{"compound": "Al1 Cu1 Pd1 Rh1", "space_group": "F-43m, no. 216", "method": "DFT-HSE06", "C44 [GPa]": 102.6, "Voigt-Reuss-Hill Poisson ratio ν_VRH": 0.307, "aggregate compressional wave velocity V_P [km s⁻¹]": 5.641, "transverse sound velocity v_t of the polycrystalline aggregate [km s⁻¹]": 2.978, "Debye temperature from elastic wave velocities [K]": 419.1}
{"compound": "B4 magnesium selenide", "experiment": "MgSe (NaCl type (B1), Fm-3m): formation enthalpy = -272 kJ/mol (298 K)", "method": "DFT (LDA)", "ΔE_f [eV/atom]": -1.2}
{"compound": "Hf2 S1 Se5 Zr1", "space_group": "P3m1, no. 156", "system": "under uniaxial strain of -1.5% in the [11-20] direction, other dimensions fixed", "method": "rVV10", "strain energy [meV/atom]": 2.106, "uniaxial stress (+ tensile, − compressive) [GPa]": -1.805}
{"compound": "Rb4PdPtSe4", "space_group": "C2/m", "method": "DFT-PBEsol", "remark": "doubtful", "ε_s": 10}
{"compound": "Au1 Ni5", "space_group": "P4/mmm, no. 123", "method": "DFT-r2SCAN", "net magnetization [μ_B/atom]": 0.6}
{"compound": "Ba1 Sr3 Zn2", "space_group": "P4mm, no. 99", "system": "uniaxial strain ε = +1% along [001]", "method": "PBEsol+D3(BJ)", "volume [Å^3/atom]": 34}
{"compound": "Co1 Pt1 Rh2", "space_group": "I-4m2, no. 119", "method": "WC", "net magnetization [μ_B/atom]": 0.6}
{"compound": "Hg1 S2 Se2 Zn3", "space_group": "Amm2, no. 38", "method": "DFT-PBEsol", "hole eff. mass (directional harmonic avg.) [m_0]": 0.185, "VRH shear modulus G [GPa]": 25.26, "Young's modulus (Voigt–Reuss–Hill average) [GPa]": 67.23, "Voigt-Reuss-Hill Poisson ratio ν_VRH": 0.331, "aggregate compressional wave velocity V_P [km s⁻¹]": 4.156}
{"compound": "In1 N4 Sc2 Y1", "space_group": "Cmmm, no. 65", "system": "under biaxial strain of +1% in the (001) plane", "method": "DFT-r2SCAN", "largest Sc–ligand distance in the first coordination shell [Å]": 2.368, "ε_zz (z normal to the (001) plane) [%]": -0.507}
{"compound": "CuPt-ordered InAlP2", "space_group": "R3m", "system": "at 1 GPa", "method": "DFT (LDA)", "volume [Å^3/atom]": 22}
{"compound": "Ga1 In4 P4 Sb1", "space_group": "Imm2, no. 44", "method": "DFT-r2SCAN", "CBM effective mass [m_0]": 0.06}
{"compound": "Ag2 Al1 Lu3", "space_group": "P-3m1, no. 164", "system": "lattice parameters set to Y3Ag2Al values", "method": "GAM", "density of states within about 0.2 eV of the Fermi energy [states/eV per atom]": 0.764}
{"compound": "Ge2 Hf2 Nb1 Ta1", "space_group": "Immm, no. 71", "system": "[001]–[010] shear strain: +3%", "method": "DFT-PBEsol", "remark": "without LO-TO splitting", "highest-frequency Γ mode without LO–TO splitting [1/cm]": 282}
{"compound": "fergusonite LaNbO4", "space_group": "C2/c", "system": "-2.4% biaxial strain in the (001) plane", "experiment": "unstrained LaNbO4 (fergusonite, C2/c): refractive index = 2.094 (single crystal, middle principal value)", "method": "DFT-PBEsol", "lowest optical phonon frequency at Γ (imaginary shown as negative) [1/cm]": 116.1, "average high-frequency dielectric constant": 5.061, "direction-averaged n(0)": 2.250}
{"compound": "c-trihafnium tetranitride", "experiment": "band gap = 1.8 eV (cubic (c-Hf3N4))", "method": "GW (G₀W₀@r2SCAN)", "computed band gap [eV]": 1.6}
{"compound": "Al3 As6 Ga2 In1", "space_group": "P3m1, no. 156", "method": "DD-r2SCANH", "computed band gap [eV]": 1.5}